Compound	Symmetry	Method	Remark	Total magnetic moment per atom [μB/atom]
Mg2Sc2O5	Cmcm	r2SCAN+rVV10	-	0.00
AuCrF3	C2/m	r2SCAN+U	-	0.00
calcium ferrite	P1	r²SCAN	-	0.00
HfRu2Se6	P63/mcm	r2SCAN+rVV10	-	0.00
AgCuFe2Se4	I-4	HSE	-	0.00
Ir3Pt2P2	C2/m	r2SCAN+rVV10	-	0.00
RuSiO5	P1	r2SCAN+rVV10	-	0.02
BiCoGaO6	P21	r2SCAN+U+rVV10	the magnetic order is undecided	0.06